Computed values

the gas-phase dissociation TeH(OEt) → Te(OEt) + H was studied in PBE0-D3(BJ)//ωB97X-D3(BJ) (remark: not checked against measurements), where its dissociation energy at 0 K equals 2.55 eV.

Within scalar-relativistic r2SCAN, the Na + Ag system (two neutral atoms in free space) (most stable electronic state found, plus sign indicates excess positive charge on the Ag side) is found to have a permanent dipole moment (PDM) at R = 0.2 Å of -2.25 D, a permanent dipole moment (PDM) at R = 0.25 Å of -2.91 D, a permanent dipole moment (PDM) at R = 0.3 Å of -3.39 D, a permanent dipole moment (PDM) at R = 0.35 Å of -3.98 D, a permanent dipole moment (PDM) at R = 0.4 Å of -1.89 D and a permanent dipole moment (PDM) at R = 0.45 Å of 0.96 D.

Within GGA-PBEsol, GaN (wurtzite), Gd content 33.3% of cation sites (no applied stress, one SQS realization with cell contents Ga32Gd16N48) (remark: not checked against measurements) is found to have a clamped static relative permittivity perpendicular to the c axis of 12.54 and an ε33^S (static) of 15.79.

gaseous InH(OMe) (name: hydrido(methoxo)indium) was studied in ωB97X-D3(BJ), where its indium–hydrogen distance (centre to ligand) equals 1.757 Å, its R_In–O equals 1.994 Å and its H–In–O interatomic angle equals 113 degrees.

polar orthorhombic (Pca21) HfO2 with Y on 6.25% of the cation sites and Ta on 6.25% of the cation sites (stress-free, one quasi-random Hf28Y2Ta2O64 cell, single domain, axis 1 the long one and 3 along the polarization as counted from fluorite) was studied in HSE (remark: not checked against measurements), where its stiffness coefficient C11 equals 364 GPa, its stiffness coefficient C22 equals 414 GPa, its stiffness coefficient C33 equals 405 GPa, its stiffness coefficient C23 equals 132 GPa, its stiffness coefficient C13 equals 104 GPa and its stiffness coefficient C12 equals 139 GPa.

Within transition-state theory on ωB97M-V//r2SCAN+rVV10, the reaction O-H* + HfCl4 → O-HfCl3* + HCl at a full inhibitor layer of (3-aminopropyl)triethoxysilane (bound by APTES + H* → SiC7H18NO2* + C2H6O; 1.4 per nm²) on amorphous SiO2 with 4.1 OH per nm² (1.45 nm² cell, gas at 10 Pa) (remark: not checked against measurements; from a constrained structure, not a true saddle; one patch of a glass that a learned potential made; the products lie above the transition state; the slab has a lower form; with estimated vibrations) is found to have a log10(net TOF / s⁻¹) at 150 °C, without competing reactions of 4.2, a log10(net TOF / s⁻¹) at 250 °C, without competing reactions of 4.1 and a log10(net TOF / s⁻¹) at 350 °C, without competing reactions of 4.1.

A surface Rh atom (bonded to 9 Rh, and to Co of the adsorbate; level with the adsorbate-free surface's top heavy atom) beside reacted Co(CO)3(NO) (split into C2CoNO3 (on Rh) and CO (on Rh)) on adsorbate-free Rh(111) (surface concentration Γ = 1.01 nm⁻²) was studied in r2SCAN+rVV10 (remark: other products may be lower), where its min. Rh-Rh bond distance equals 2.63 Å, its maximum bond distance r_max(Rh–Rh) equals 2.75 Å and its Rh–Co bond length to the adsorbate equals 2.46 Å.

A vanadium substitutional on Ta in B-Ta2O5 was studied in r²SCAN, where its m_loc(V), q = -3, PAW-sphere projection equals 2.25 Bohr magnetons.